DFT results

1. a-InGaZnO₄ (cooling rate 3 K/ps), Ga atom (bonded to 4 O; 3.49 Å from the defect) at an O vacancy (charge +2; the missing O was bonded to 3 In; nearest metals In at 2.2 Å, In at 2.3 Å, In at 2.4 Å, Zn at 2.8 Å and Ga at 3.4 Å): r2SCAN (remark: such values missed their lab check; a learned potential made the glass; includes a lasting rearrangement of the glass; the sign means little, as η is near 1) ⁷¹Ga quadrupole coupling constant (C_Q) 10.9 MHz, quadrupole asymmetry parameter η 0.97